* YMn2Si (space group R3m): r2SCAN meta-GGA Vzz(Y) -2.56 ×10²¹ V/m², EFG asymmetry parameter η at the Y site 0.00, Vzz(Si) 0.73 ×10²¹ V/m², EFG asymmetry parameter η at the Si site 0.00
* RhFeBa2O6 (space group Fm-3m, No. 225): r2SCAN+U minimum Rh–O interatomic distance 1.98 Å, minimum Fe–O interatomic distance 2.03 Å, minimum Ba–O interatomic distance 2.84 Å
* MoLi2Na2O4 (space group P-1, No. 2): r2SCAN+U Vzz(Na) 1.91 ×10²¹ V/m², EFG asymmetry parameter η at the Na site 0.27, abs(CQ) for Na 4.80 MHz, highest Na NQR frequency 2.43 MHz, Vzz(Li) 0.121 ×10²¹ V/m², EFG asymmetry parameter η at the Li site 0.77
* Cs3AuI2 (space group Immm): r2SCAN+rVV10 me* along b 0.44 m_e, electron effective mass along a 1.1 m_e, electron effective mass along the c axis 2.0 m_e
* BiBaSb (space group P2_1/m, No. 11): r2SCAN+rVV10 ε2 at 0.5 eV excluding the intraband (Drude) term 13, ε2 at 0.75 eV excluding the intraband (Drude) term 13, ε2 at 1 eV excluding the intraband (Drude) term 16, ε2 at 1.25 eV excluding the intraband (Drude) term 21, ε2 at 1.5 eV excluding the intraband (Drude) term 18, ε2 at 2 eV excluding the intraband (Drude) term 18
* IrNb2Ti8 (space group C2/m, No. 12): r2SCAN meta-GGA resistivity–mean free path product along the worst axis 25.1 ×10⁻¹⁶ Ω m²
* Y3Ni2Sn4 (space group C2/m): r2SCAN meta-GGA Y 4d projected DOS at the Fermi level (states/eV per Y atom) 0.62, Ni 3d projected DOS at the Fermi level (states/eV per Ni atom) 0.71, Sn 5s projected DOS at the Fermi level (states/eV per Sn atom) 0.018, Sn 5p projected DOS at the Fermi level (states/eV per Sn atom) 0.26
* Ga5CuZr (space group P4/mmm, No. 123): r2SCAN meta-GGA minimum Cu–Ga interatomic distance 2.49 Å, Ga–Ga nearest-neighbor distance 2.64 Å, minimum Zr–Ga interatomic distance 2.88 Å